Simulation summary

Within HSE06 hybrid DFT, a vacancy of O next to a vacancy of O in monoclinic ZrO2 (space group P21/c) (charge -1, spin 1/2, on the O site with 4 Zr at a mean 2.21 Å and the O site with 4 Zr at a mean 2.21 Å, about Ci symmetry, nucleus: Zr with 7 O at 2.05 to 2.28 Å, 4.07 Å from the atom with the most spin, mean of 2 alike) (remark: hardly checked against measurements for such a metal; much of the isotropic part may be the PAW potential's error; the isotropic part is numerically unsure by about 3 MHz; the orbital term is left out, and may be large; the isotropic part lacks core polarization) is found to have a smallest-magnitude principal value of the ⁹¹Zr hyperfine tensor of -2.21 MHz, a ⁹¹Zr hyperfine interaction tensor eigenvalue of second-largest magnitude of -2.48 MHz and a largest-magnitude principal value of the ⁹¹Zr hyperfine tensor of -2.64 MHz.